Calculations on cubic ordered CdS0.25Te0.75 (space group P-43m, No. 215) with PBE0 yield a calculated band gap of 1.99 eV.

Calculations on tetragonal NbRu5CuAl5 intermetallic (space group I-4m2, No. 119) with HSEsol+SOC yield a calculated band gap of 0.00 eV.